Formula & System & Method & Remark & Result \\
\hline
breaking of the Ga-P bond in a cluster model of GaP, Ga(OH)2(H2O)-PH2, on reaction with H3PO4 in the aqueous phase & with 2 extra explicit water molecules and 1 M etchant, route where the new group first attaches to the metal & ωB97M-V/SMD//B3LYP-D4 & this method missed its lab check; the metal has fewer neighbors than in many solids, so may react far more easily than its film; the metal may hold too few waters; ωB97M-V's barriers on metals are below measured ones & free energy of activation ΔG_act (25 °C, max. rise from reactants or any prior minimum) 66.7 kJ mol⁻¹; log10 of the per-bond transition state theory rate in s⁻¹ at 25 °C in 1 M etchant 1.1 \\
the aqueous cleavage of the B-O bond of B(OH)F-OSi(OH)3 (a cluster model of borosilicate glass) by HF with HCl & 3 further explicit waters, etchant at 1 mol/L, its parts already together, associative path & ωB97M-V/SMD//B3LYP-D4 & this method missed its lab check; rough, as its top isn't a saddle & ΔG‡ at 25 °C (maximum rise in G from the reactants or any prior on- or off-path minimum) 35.4 kJ mol⁻¹; decadic logarithm of the Eyring–Polanyi rate per bond in s⁻¹ at 25 °C with the pre-formed etchant complex at 1 mol dm⁻³ 6.6 \\
breaking of the Al-As bond in a cluster model of AlAs, AlCl2(H2O)-AsH2, on reaction with H3PO4 in the aqueous phase & with 3 extra explicit water molecules and 1 M etchant, route where the new group first attaches to the metal & r²SCAN-D4/SMD//B3LYP-D4 & this method missed its lab check; the metal has fewer neighbors than in many solids, so may react far more easily than its film; the metal may hold too few waters; ωB97M-V's barriers on metals are below measured ones & free energy of activation ΔG_act (25 °C, max. rise from reactants or any prior minimum) 49.7 kJ mol⁻¹; log10 of the per-bond transition state theory rate in s⁻¹ at 25 °C in 1 M etchant 4.1 \\
the aqueous cleavage of the Ti-O bond of Ti(OH)F2-OTi(OH)3 (a cluster model of TiO2) by HF with H3O⁺ & 3 further explicit waters, etchant at 1 mol/L, its parts already together, a path on which the metal first binds the new group & ωB97M-V/SMD//B3LYP-D4 & this method missed its lab check; the metal has fewer neighbors than in many solids, so may react far more easily than its film; the metal may hold too few waters; ωB97M-V's barriers on metals are below measured ones; forms with a further bridge, which can be much lower, were left out & free energy of activation ΔG_act (25 °C, max. rise from reactants or any prior minimum) 57.1 kJ mol⁻¹; decadic logarithm of the Eyring–Polanyi rate per bond in s⁻¹ at 25 °C with the pre-formed etchant complex at 1 mol dm⁻³ 2.8 \\